DFT results

Compound & Case & Method & Remark & Dissociation energy (T = 0 K) [eV] \\
\hline
H atom loss from gas-phase NiH2⁻ to give NiH⁻ & - & ωB97M-V//ωB97X-D3(BJ) & not checked against measurements; a ground state's spin is unsure & 3.42 \\
gas-phase dissociation MeNH2⁺ → CH2NH2 + H⁺ & parent molecule: methylamine & ωB97M-V//ωB97X-D3(BJ) & not checked against measurements & 8.43 \\
gas-phase CO elimination from Mo(CO)2(PF3)⁻ yielding Mo(CO)(PF3)⁻ & - & ωB97M-V//ωB97X-D3(BJ) & not checked against measurements & 2.36 \\
dissociation of PdBr⁺ into Pd and Br⁺ in the gas phase & - & ωB97M-V//ωB97X-D3(BJ) & not checked against measurements; includes a large, rough spin-orbit shift & 4.72 \\
gas-phase dissociation ZrCp2Cl⁻ → ZrCp2 + Cl⁻ & - & ωB97M-V//ωB97X-D3(BJ) & not checked against measurements; a ground state's spin is unsure & 2.17 \\
gas-phase dissociation HfEt(NMe2)3⁻ → Hf(NMe2)3 + C2H5⁻ & - & ωB97M-V//ωB97X-D3(BJ) & not checked against measurements; the ion is at best metastable & 2.83 \\
the gas-phase dissociation Co(CO)3⁺ → Co(CO)2⁺ + CO & - & ωB97M-V//ωB97X-D3(BJ) & not checked against measurements; unsure, as CCSD(T) disagrees & 0.93 \\
gas-phase dissociation GaMe2(nBu)⁻ → GaMe(nBu) + CH3⁻ & - & ωB97M-V//ωB97X-D3(BJ) & not checked against measurements; the ion is at best metastable & 3.06 \\
the gas-phase dissociation Co(SiCl3)(CO)3⁺ → Co(CO)3⁺ + SiCl3 & - & ωB97M-V//ωB97X-D3(BJ) & not checked against measurements; the double hybrid and the other functionals disagree & 1.79 \\
gas-phase release of a singly charged chlorine cation from FeCl(CO)⁺ to form Fe(CO) & - & ωB97M-V//ωB97X-D3(BJ) & not checked against measurements; a ground state's spin is unsure & 9.96 \\
the gas-phase dissociation HfCl4(OH2)⁺ → HfCl3(OH2)⁺ + Cl & - & ωB97M-V//ωB97X-D3(BJ) & not checked against measurements & 1.03 \\
gas-phase dissociation SnMeBr3⁻ → SnMeBr2⁻ + Br & - & ωB97M-V//ωB97X-D3(BJ) & not checked against measurements & 1.90 \\
the gas-phase dissociation BH2(NEt2)⁺ → BH(NEt2) + H⁺ & - & ωB97M-V//ωB97X-D3(BJ) & not checked against measurements & 9.14 \\
gas-phase reaction TeHF⁻ → TeH + F⁻ & - & ωB97M-V//ωB97X-D3(BJ) & not checked against measurements & 1.20 \\
the gas-phase dissociation MoCl5(SMe2)⁺ → MoCl4(SMe2) + Cl⁺ & - & ωB97M-V//ωB97X-D3(BJ) & not checked against measurements; far from the other functionals; a ground state's spin is unsure & 5.70 \\
the gas-phase dissociation TiFCl⁺ → TiCl⁺ + F & - & ωB97M-V//ωB97X-D3(BJ) & not checked against measurements & 5.32 \\